Crystal; Symmetry; Case; Functional; Remark; Result
gaseous WHCl4; -; name: tetrachlorohydridotungsten; binary-encounter-Bethe (BEB) theory on Hartree-Fock orbitals with an ωB97M-V threshold; "not checked against measurements; Hartree-Fock's electronic state may differ from DFT's"; "σ_ion (total, electron impact, 70 eV) 16.3 Å²; σ_ion (total, electron impact, 100 eV) 15.8 Å²; σ_ion (total, electron impact, 200 eV) 12.4 Å²; σ_ion (total, electron impact, 500 eV) 7.19 Å²; σ_ion (total, electron impact, 1000 eV) 4.34 Å²"
orthorhombic Hf0.5Zr0.5O2(100) on amorphous SiO2; -; "Zr atom (bonded to 7 O at 1.97 to 2.54 Å; 2.2 Å from the defect's centre; 1.3 Å into the orthorhombic Hf0.5Zr0.5O2 from the interface) at an O vacancy (charge +2; 0.4 Å into the orthorhombic Hf0.5Zr0.5O2 from the interface) in a stack"; PBEsol ΔSCF on HSE06 geometries; "atoms' shifts narrowly missed their lab check; one small model of the interface; the alloy is an ordered stand-in; atoms move off their sites"; "Zr 3d chemical shift relative to the same atom in the absence of the defect 0.62 eV; initial-state term of ΔEB(Zr 3d) relative to the same atom in the defect-free model 0.68 eV; ΔEB^final(Zr 3d), screening term only, vs. the same atom without the defect -0.06 eV"
c-silicon; -; nickel interstitial defect neighboring a substitutional aluminum impurity (Niᵢ–Al_Si), charge 0, spin 1/2, about Cs symmetry, nucleus: Si with 4 Si at 2.34 to 2.36 Å, 4.51 Å from the atom with the most spin, mean of 2 alike; DFT-HSE06; -; "N↑ − N↓ in the atom's Voronoi cell 0.019 electrons; atomic s spin population ρs (PAW sphere) 0.002 electrons; p-projected spin magnetization within the atom's PAW sphere 0.009 electrons"
amorphous Ga-Zn oxide (Ga:Zn = 2:1); -; O atom (bonded to 2 Ga and 1 Zn at 1.83 to 1.96 Å), defect-free, quenched sample 1; r²SCAN with semicore states; "such values missed their lab check; a learned potential made the glass"; ¹⁷O QCC (C_Q) 6.53 MHz
reaction Ni(CH2CHCH2)(Cp)* → Ni(CH2CHCH2)* + (Cp)* on Al/Ni-terminated NiAl(110); -; -; RPBE//rev-vdW-DF2; the saddle is mainly another motion than the bond's breaking; Ea,app (from the gas-phase reactant) 1.95 eV
gaseous acetylacetone (enol) (Hacac); -; C atom (bonded to H and 2 C), isolated molecule; RPBE ΔSCF on r²SCAN+rVV10 geometries; -; "C 1s photoelectron peak position on a vacuum-referenced binding-energy scale calibrated with one experimental line 290.05 eV; C 1s core-level shift with respect to C bound to 4 H atoms in gaseous CH₄ -0.79 eV"
Co at the (20-21)[1-210] symmetric tilt grain boundary in hcp Ru; -; substituting for Ru, 1.39 solute atoms per nm²; DFT-PBEsol; the functionals differ on the solute's moment; cobalt solute magnetic moment 0.00 μB
(101) facet of SiO₂ (α-cristobalite) terminated by NH₂ at an areal density of 4.9 nm⁻²; -; "band of the symmetric N-H stretch of weakly hydrogen-bonded NH2 bonded to Si (the higher in wavenumber of 2 such; 2 modes per cell) at the reacting site before the step N-H* + Hf(NEtMe)4 → N-Hf(NEtMe)3* + HNEtMe, 1.6 nm² cell"; r²SCAN+rVV10; "not checked against measurements; one of several forms of this termination"; integrated IR absorption intensity per cell, polarised along the surface normal 1.5 km/mol
fluorinated wurtzite ZnO (10-10) surface with an F coverage of 11.9 nm⁻²; -; reaction Zn(NH3)* + 2 F* → Zn vacancy + ZnF2(NH3)(g) at a top Zn atom (originally bonded to 4 F and 1 O), 1.34 nm² cell; ωB97M-V//r²SCAN+rVV10; "not checked against measurements; the surface is metastable, as it has a lower form"; E_des of the etch product 2.81 eV
bare W(110); -; "reaction Mo(NtBu)2(NMe2)2 → Mo(NtBu)2(NMe2)* + NMe2* (Mo(NtBu)2(NMe2)2 = bis(tert-butylimido)bis(dimethylamido)molybdenum) at a full inhibitor layer of ethanol (bound by EtOH → C2H5O* + ½ H2; 6.7 per nm²), 1.48 nm² cell, gas at 10 Pa"; transition-state theory on r²SCAN+rVV10; "not checked against measurements; a higher saddle may lie on the way; an unconfirmed saddle; the inhibitors move aside, over an unknown barrier; with estimated vibrations"; "log₁₀ of the Arrhenius prefactor for the surface reaction starting from the adsorbed state, in s⁻¹, at 250 °C 9.3; log10 of the rate constant from the adsorbed state in s⁻¹ at 250 °C -29.7"
F on O's site in amorphous InGaZnO4; -; at an O site originally bonded to Ga at 1.85 Å, Ga at 1.86 Å, Zn at 2.11 Å, Fermi level at the conduction band minimum, against ½F2 and ½O2; DD-PBE0; "a learned potential made the glass; not checked against measurements; one site in one model"; energy of formation for charge state +1 -0.70 eV
Td-niobium iridium tetratelluride; Pmn2₁; r2SCAN structure, axes a < b < c; r²SCAN with spin–orbit coupling; "without dispersion, so weakly bound layers or chains may lie too far apart; its Fermi surface is small, so slight doping could change this greatly"; "ρλ along the a axis at constant λ 93.6 ×10⁻¹⁶ Ω m²; product of bulk resistivity and electron mean free path for current along b, with constant mean free path 803 ×10⁻¹⁶ Ω m²; product of bulk resistivity and electron mean free path for current along c, with constant mean free path 290 ×10⁻¹⁶ Ω m²; ρ·λ (constant-MFP model, with ρ taken as 3/Tr σ) 195 ×10⁻¹⁶ Ω m²"
gaseous TiMeCl2; -; name: dichloro(methyl)titanium; ωB97M-V//ωB97X-D3(BJ); not checked against measurements; "vertical IP 8.79 eV; adiabatic ionisation potential (AIP) 8.41 eV; electron affinity (vertical) 1.17 eV; adiabatic electron affinity 1.61 eV; anion VDE 2.01 eV"
wurtzite beryllium oxide; -; sulfur at the oxygen position (S_O), neutral; PBEsol (partly with r²SCAN force constants) + T-matrix; not checked against measurements; resonance frequency for phonon scattering 7.8 THz
ordered Hf₀.₅Zr₀.₅O₂; P2₁; hydrogen at the oxygen position (H_O), an ordered alloy, on the 2a site with 2 Zr + 1 Hf + 1 O neighbours at a mean 2.21 Å; r²SCAN with HSE06 band edges; "the carriers may be the host's own; a charge may not be stable; this method missed its lab check on levels"; "E_ZPL (hole capture, initial charge 0) 4.83 eV; reorganisation energy λ for hole capture by a centre of charge 0 0.94 eV; mean phonon energy of the q → q + 1 hole-capture transition with q = 0 66 meV; Huang–Rhys factor (lower bound) for hole capture in the 0 charge state 14.1; classical barrier for nonradiative hole capture in charge state 0 4.06 eV; FWHM at 300 K of the luminescence from hole capture by a centre of charge 0 0.63 eV"
oxygen vacancy in amorphous indium–gallium–zinc oxide (In:Ga:Zn atomic ratio 1:1:4); -; 156-atom sample no. 3; HISS + transition-state theory with r²SCAN prefactors; "a learned potential made the glass; not checked against measurements; the highest saddle's energy is only estimated"; "log10 of the defect diffusion coefficient in cm²/s at 100 °C, with the Fermi level at the CBM and trapping at charge 0 -31.5; log10 of the defect diffusion coefficient in cm²/s at 200 °C, with the Fermi level at the CBM and trapping at charge 0 -24.9; log10 of the defect diffusion coefficient in cm²/s at 300 °C, with the Fermi level at the CBM and trapping at charge 0 -20.6; log10 of the defect diffusion coefficient in cm²/s at 400 °C, with the Fermi level at the CBM and trapping at charge 0 -17.6"
oxygen vacancy in amorphous Ga–Zn–O (Ga:Zn = 1:2); -; mean over samples, Fermi level at the conduction band minimum, against ½O2; DD-PBE0; "a learned potential made the glass; not checked against measurements"; formation energy of the most stable site plus percolation barrier for migration, charge +2 5.74 eV
Gd/F co-doped HfO₂ (antipolar o-phase, Pbca, 3.12% Gd on cation sites, 1.56% F on anion sites); -; stress-free, one quasi-random Hf31GdO63F cell; r²SCAN+rVV10; not checked against measurements; E − E_Pca2_1 -18.1 meV per formula unit
clean Mo(110); -; "reaction Mo(cht)(CO)3 → Mo(cht)(CO)3* (between the inhibitors; Mo(cht)(CO)3 = tricarbonyl(cycloheptatriene)molybdenum) at a full inhibitor layer of (dimethylamino)trimethylsilane (bound by SiMe3(NMe2) → SiC5H14N* + ½ H2; 2.0 per nm²), 1.54 nm² cell, gas at 10 Pa"; transition-state theory on optB88-vdW//r²SCAN+rVV10; "not checked against measurements; from a constrained structure, not a true saddle; the inhibitors move aside, over an unknown barrier; the top may be a constrained point on the way into the layer; with estimated vibrations"; "Arrhenius activation energy of the reaction from the adsorbed state at 250 °C 0.39 eV; log10 of the rate constant from the adsorbed state in s⁻¹ at 250 °C 6.3; log10(k_rev/s⁻¹) at 250 °C -24.7; log10 of the reaction probability per impingement at T = 250 °C -5.6"
AlZr₃; Pm-3m; aluminum-site vacancy (V_Al); DFT-PBEsol; the same calculation in r2SCAN missed its lab check on diffusion in compounds; effective defect formation energy in the stoichiometric compound at 300 °C 2.26 eV
clean bixbyite In₂O₃(111) surface; -; "C atom (in C2H5S; bonded to 2 H, C and S) of reacted EtSH (split into C2H5S (on In) and H (on O)), coverage 0.56 per nm²"; r²SCAN+rVV10; other products may be lower; "r(C-H) 1.09 Å; bond distance R(C–C) 1.52 Å; r(C-S) 1.84 Å; vertical offset Δz from the highest non-H atom of the pre-adsorption surface 2.3 Å"
oxygen adatom on oxygen-precovered iridium (211) (7.7 × 10¹⁴ preadsorbed atoms/cm²); -; 1.82 nm² cell; r²SCAN+rVV10//rev-vdW-DF2; "the same calculation in rev-vdW-DF2 missed its lab check on clean surfaces; the clean surface's cell may differ in width"; E_ads − E_ads(clean surface), positive if weaker 1.31 eV
reaction TiCpCl* → Ti(Cp)* + Cl* on Al-terminated γ-TiAl(110); -; -; RPBE//rev-vdW-DF2; "this method puts whole depositions too far uphill; may include the slab's own magnetism"; ΔE_rxn (species adsorbed separately) 0.11 eV
intermediate in the aqueous cleavage of the Si-Si bond of Si(SiH3)2(OH)-SiH3 (a cluster model of silicon) by HF2⁻; -; "no further explicit waters, etchant at 1 mol/L, associative path; at this point: adduct"; B3LYP-D4/C-PCM; -; "Si–Si(leaving group) distance 2.349 Å; interatomic distance between Si and F in the new bond 1.795 Å; entering group–reaction centre–leaving group bond angle 93 deg"
V_Ga in free-standing monolayer GaSe; -; -; r²SCAN+rVV10 with spin–orbit coupling; such values missed their lab check; "(+/0) defect level above the top of the valence band 0.17 eV; (+/0) defect level below the bottom of the conduction band 2.39 eV; vacuum-referenced (+1/0) charge transition level -5.88 eV; (0/-) defect level above the top of the valence band 0.68 eV; (0/-) defect level below the bottom of the conduction band 1.89 eV; vacuum-referenced (0/-1) charge transition level -5.38 eV"
an N dangling bond (backed by two Si) with added H near the interface of nitrided SiO2 on Si(110); -; 0.2 Å into the Si from interface 2; HISS; "one site in one model; the defect moves or rebonds away from this site; a lower structure may be missing; the same calculation in HSE06 missed its lab check"; "E_bind of H (isolated-atom reference, positive = stable against loss of the atom), same charge 0 with and without the atom 3.48 eV; energy required to remove H as a free atom with EF at the top of the Si valence band 2.81 eV; binding energy relative to an isolated H atom with the Fermi level at Si midgap (positive = bound) 3.48 eV; energy gained on binding a free hydrogen atom when the Fermi level lies at the conduction band minimum of silicon 3.48 eV"
the gas-phase dissociative electron attachment e⁻ + InMe3(PH3) → InMe2(PH3)⁻ (as loosely held pieces) + CH3; -; -; CCSD(T)//ωB97X-D3(BJ); not checked against measurements; thermochemical threshold at 0 K 1.57 eV
clean Rh(111); -; "C atom (bonded to 3 H and N; one of 6 alike) of intact adsorbed HfCp(NMe2)3, coverage 1.01 per nm²"; r²SCAN ΔSCF on r²SCAN+rVV10 geometries; not checked against measurements; "C 1s core-electron binding energy shift (ΔCEBE) from C attached to 3 H and one N in gaseous CpHf[N(CH3)2]3, with the surface's pre-adsorption work function φ added -0.15 eV; initial-state part of the C 1s shift (relative to C bonded to 3 H and N in gaseous HfCp(NMe2)3, after adding the adsorbate-free surface's work function) 2.27 eV; final-state (screening) part of the C 1s shift (relative to C bonded to 3 H and N in gaseous HfCp(NMe2)3, after adding the adsorbate-free surface's work function) -2.42 eV"
amorphous oxide with a metal composition of In:Ga:Zn = 1:3:2; -; In atom (bonded to 5 O at 2.05 to 2.32 Å), defect-free, quenched sample 7; HSE06 on r²SCAN geometries; "such values missed their lab check, which had only other elements; a learned potential made the glass"; ¹¹⁵In NMR quadrupolar coupling parameter C_Q -374 MHz
SiHCl* → SiH* + Cl* on Si-terminated TiSi(210) (b < c < a); -; -; harmonic transition-state theory on rev-vdW-DF2; this method missed its lab check on barriers; "decadic logarithm of the forward rate coefficient in s⁻¹ at 200 °C 12.2; decadic logarithm of the forward rate coefficient in s⁻¹ at 300 °C 12.3; decadic logarithm of the forward rate coefficient in s⁻¹ at 400 °C 12.3; log10 kb (s⁻¹ per site, unit coverages) at 300 °C 11.9"
the reactant complex of the gas-phase reaction HfCl4 + SiH3OH → Hf(OSiH3)Cl3 + HCl; -; "singlet; second reactant: a molecular model of a lone silanol, in its smallest model; surface modeled: silica"; ωB97M-V//ωB97X-D3(BJ); not checked against measurements; enthalpy at 298 K with respect to the infinitely separated reactants -69.7 kJ mol⁻¹
non-polar orthorhombic (Pbcn) Hf0.5Zr0.5O2 with Ti on 6.25% of the cation sites; -; stress-free, one quasi-random Hf15Zr15Ti2O64 cell; r²SCAN+rVV10; -; average volume per cation 36.18 Å³